Q: What does r2SCAN+rVV10 give for a neutral selenium vacancy in rhombohedral LaSbSe2Sr4Te2 (space group R3m, no. 160) (under selenium-rich conditions)?
A: The energy of formation is 5.21 eV.